DFT results

rev-vdW-DF2 run on α-cristobalite SiO₂(101) surface with 4.9 single silanol groups per nm², band of the antisymmetric C-H stretch of CH3 bonded to C (2 modes per cell) at the reacting site after the step O-H* + SiMe3(OEt) → O-SiMe2(OEt)* + CH4, cell area 1.6 nm² (remark: the product may have lower forms) finished: average length of the bonds undergoing the stretching vibration = 1.101 Å